DFT results

normal spinel Al2MgO4, cerium atom occupying an aluminum lattice site
functional: r²SCAN with HSE06 band edges
remark: such peaks were too low in GaN; not checked against measurements
Eem (radiative h⁺ capture, initial charge 0): 2.98 eV